First-principles data

| formula | case | theory | remark | result |
|---|---|---|---|---|
| Au at the Σ9 (114)[1-10] symmetric tilt grain boundary in bcc Mo | one solute atom per 0.84 nm² | DFT (r2SCAN) | only its sign was checked against measurements | Rice-Wang change in the work of separation per solute atom (negative if embrittling) (solute at its most stable site on either fracture surface) -1.24 eV; change in the work of separation per area (solute at its most stable site on either fracture surface) -0.24 J/m² |
| h-boron nitride | missing N atom, at the measured lattice, charge +1, atom: B with 2 N at 1.41 to 1.42 Å, 1.5 Å from the defect | r2SCAN ΔSCF | such values missed their lab check, which had only other elements | core-level B 1s binding-energy shift (relative to the perfect crystal) 1.52 eV; initial-state part of the B 1s shift (relative to the perfect crystal) 2.45 eV; final-state (screening) part of the B 1s shift (relative to the perfect crystal) -0.93 eV |